Computed values

Task: estimate the GGA-PBEsol result for Ga2B3As3Sb2 in Imm2, No. 44.
Answer: DOS within ~0.2 eV of EF 0.083 states/eV per atom, Voigt–Reuss–Hill shear modulus 58.34 GPa, polycrystalline Young's modulus (Hill) 144.4 GPa, Poisson's ratio from the Hill-averaged bulk and shear moduli 0.238, Vickers hardness (empirical model) 8.809 GPa and isotropic aggregate VP 5.458 km/s

Q: What does LDA give for TaRhCu4 in F-43m?
A: The ΔEf is -0.14 eV per atom.

Q: What does r²SCAN give for BaBi2S2O4 in C2, No. 5?
A: The hole effective mass (harmonic mean over directions) is 2.016 mₑ and the BaBi2O6–BaBi2S6 mixing energy (P-31m endmembers as reference) is -4.609 meV per atom.

Q: What does HSE give for Mn3Pb in P4mm, No. 99 (same cell size and shape as Mn3Sn)?
A: The magnetization M is 0.00 Bohr magnetons per atom.

Q: What does r2SCAN+SOC give for ZnTaN2 in I4_1/amd, No. 141 (same cell size and shape as MgTaN2)?
A: The DOS within ~0.2 eV of EF is 0.213 states/eV per atom.

Q: What does MACE-MPA-0 (machine-learned potential) give for YRhAuCu in Pmmm, No. 47?
A: The lowest zone-centre optic mode frequency (negative when imaginary) is 88.93 cm-1.

Q: What does HSE give for In3P2 in R-3m, No. 166 (same cell size and shape as In3As2)?
A: The calculated E_gap is 0.00 eV.

Q: What does PBEsol+D3(BJ) give for Zn6SeTe5 in R3, No. 146 (remark: doubtful: it includes the strain energy of another functional's geometry)?
A: The ΔEf is -0.34 eV per atom.

Task: estimate the r²SCAN result for Pb3SnS4 in C2/m (+1.5% biaxial strain in the (001) plane).
Answer: lowest zone-centre optic mode frequency (negative when imaginary) -71.98 cm-1

Task: estimate the GGA-PBEsol result for Rh2Ni4AlGe5 in I4/mmm.
Answer: ΔEf -0.29 eV per atom

Task: estimate the LDA result for Hf3NbRu2 in I-4m2, No. 119 (remark: doubtful: it includes the strain energy of another functional's geometry).
Answer: Hf2Ru–Nb2Ru mixing energy (P4/mmm endmembers as reference) 3.976 meV per atom

Q: What does GGA-PBEsol give for CsGaGeBrCl5 in P1 (on the lattice of RbGaGeBrCl5)?
A: The low-frequency dielectric constant is 13.3.

Task: estimate the SevenNet-0 (machine-learned potential) result for CsLaLuF7 in Amm2, No. 38 (remark: without LO-TO splitting).
Answer: top zone-centre optical mode 470 cm-1

Task: estimate the GGA-PBEsol result for BeAg2SiTe4 in I-42m, No. 121.
Answer: lowest zone-centre optic mode frequency (negative when imaginary) 42.34 cm-1

Task: estimate the PET-OMat-S (machine-learned potential) result for ordered Zn0.5Cd0.5P2 in Pc, No. 7 (applied [010]–[001] shear of +4.5%).
Answer: strain energy 4.770 meV per atom and σ_shear 1.540 GPa

Q: What does MS-B86bl give for ordered Mg0.5Hg0.5S in Pmmn, No. 59?
A: The DOS within ~0.2 eV of EF is 0.088 states/eV per atom.